Calculated properties

r²SCAN run on Bi at an Nb site in a-NbN, mean of the per-site values (remark: not checked against measurements; a learned potential made the glass; sites were chosen for an easy hop of the host's atom) finished: Em (hop into adjacent Nb vacancy) = 0.72 eV